| Compound | Symmetry | Case | Functional | Remark | Result |
|---|---|---|---|---|---|
| ScGa2AlO6 | Cm | - | MACE-MPA-0+D3(BJ) (machine-learned potential) | - | volume 10 Å³/atom |
| CdSnZnO3 | Pmm2 | - | revTPSS | - | electron effective mass m* 0.39 m₀ |
| MnTiO2Br2 | Pmm2 | -1% uniaxial strain along [100] | DFT-LDA | - | largest local spin magnetic moment μ_spin 4.554 Bohr magnetons; strain energy per atom 0.757 meV atom⁻¹; longitudinal stress in uniaxial tension (+) or compression (−) -1.371 GPa |
| CdGeCl6 | - | nanosheet | r2SCAN+rVV10 | - | conduction band minimum below the vacuum level 4.9 eV |
| ScAu2FeO4 | C2/m | -1% biaxial strain in the (001) plane | r2SCAN meta-GGA | - | largest local spin magnetic moment μ_spin 4.050 Bohr magnetons; strain energy per atom 2.166 meV atom⁻¹; ⟨σ_∥⟩ (tension positive) -2.402 GPa |
| zinc blende germanium carbide | - | - | HSEsol | - | calculated minimum vertical band gap 4.565 eV |
| SbVC2 | - | nanosheet, strained +2.4% along both in-plane axes | optB88-vdW | - | frequency of the lowest Γ-point optical mode (negative values denote imaginary frequencies) 106.7 cm-1 |
| tantalum disulfide | - | nanosheet | DFT (PBEsol) | without LO-TO splitting | highest optical phonon frequency at Γ 376 cm-1 |